Calculated properties

* SiO2(101) surface in the α-cristobalite phase with a silanol number of 4.9 OH/nm² (single silanols), etch step (*O)2Si(OH)2 + HF(g) → (*O)SiF(OH)2 + *OH (HF breaking the Si-O back bond; once the site has reacted with 1 H2O), simulation cell of 1.63 nm²: r2SCAN+rVV10 (remark: this method missed its lab check on barriers) intrinsic activation barrier (referenced to the adsorbed reactants) 1.37 eV, transition-state energy relative to the separated reactants 0.69 eV, back-reaction barrier 1.16 eV
* Si(100) 2×1 with both atoms of every dimer bearing one H, etch step (*Si)Si(OH)3 + HF(g) → *SiH + SiF(OH)3(g) (HF breaking the last Si-Si back bond; once the site has reacted with 2 H2O), surface area of 1.18 nm² per cell: ωB97M-V//r2SCAN+rVV10 with a CCSD(T) cluster correction (remark: r2SCAN+rVV10 missed its lab check on barriers) ΔE‡ relative to the adsorbed state 1.75 eV, transition-state energy relative to the separated reactants 1.34 eV, reverse barrier height referenced to the adsorbed products 3.32 eV
* otherwise clean Si(111)-2×2 with adatoms, reaction CH3* + H* → CH4(g) (recombinative desorption) at an adatom and the nearest rest atom (Si-CH3 and Ge-H), 1.54 nm² cell: r2SCAN+rVV10 (remark: this method missed its lab check on barriers) barrier height 2.89 eV, Eb,rev referenced to the adsorbed products 1.90 eV